Computed values

| Formula | Symmetry | Theory | Result |
|---|---|---|---|
| NaAgIn2S2Te2 | C2 | MACE-MPA-0+D3(BJ) (machine-learned potential) | Hill-averaged shear modulus GH 9.55 GPa; Young's modulus (Voigt–Reuss–Hill average) 25.70 GPa; Poisson's ratio from the Hill-averaged bulk and shear moduli 0.345; isotropic aggregate VP 2.870 km s⁻¹; polycrystalline transverse sound velocity 1.396 km s⁻¹; θD^el 152.4 K |
| Cd₅S₄Se | Cm | Stillinger-Weber (force field) | Hill-averaged shear modulus GH 39.25 GPa; Young's modulus (Voigt–Reuss–Hill average) 96.52 GPa; Poisson's ratio from the Hill-averaged bulk and shear moduli 0.230; isotropic aggregate VP 4.714 km s⁻¹; polycrystalline transverse sound velocity 2.793 km s⁻¹; θD^el 313.4 K |
| MgGeN₂ | I4̄2d | SevenNet-0 (machine-learned potential) | Hill-averaged shear modulus GH 72.28 GPa; Young's modulus (Voigt–Reuss–Hill average) 186.5 GPa; C11 217.2 GPa; C12 105.5 GPa; C13 126.0 GPa; C33 182.3 GPa |
| ZnCd4S2Te3 | R3m | PET-MAD-S 1.6 (machine-learned potential) | Hill-averaged shear modulus GH 16.31 GPa; Young's modulus (Voigt–Reuss–Hill average) 43.77 GPa; C11 71.86 GPa; C12 33.11 GPa; C13 30.91 GPa; C33 82.23 GPa |
| IrCo₃Si₄ | R3 | DFT (PBEsol) | Hill-averaged shear modulus GH 107.0 GPa; Young's modulus (Voigt–Reuss–Hill average) 280.6 GPa; C11 383.1 GPa; C12 175.2 GPa; C13 173.7 GPa; C33 426.6 GPa |
| Mg2Zn2SnSiO8 | C2/m | SevenNet-l3i5 (machine-learned potential) | Hill-averaged shear modulus GH 73.59 GPa; Young's modulus (Voigt–Reuss–Hill average) 190.2 GPa; Poisson's ratio from the Hill-averaged bulk and shear moduli 0.292; isotropic aggregate VP 7.143 km s⁻¹; polycrystalline transverse sound velocity 3.869 km s⁻¹; θD^el 578.7 K |
| Ce2N2S | P-3m1 | PET-OMat-S (machine-learned potential) | Hill-averaged shear modulus GH 57.09 GPa; Young's modulus (Voigt–Reuss–Hill average) 145.9 GPa; C11 184.7 GPa; C12 85.13 GPa; C13 68.99 GPa; C33 173.8 GPa |
| AlGaAsSb | R3m | DFT (PBEsol) | Hill-averaged shear modulus GH 32.49 GPa; Young's modulus (Voigt–Reuss–Hill average) 82.14 GPa; C11 103.5 GPa; C12 35.62 GPa; C13 31.34 GPa; C33 119.4 GPa |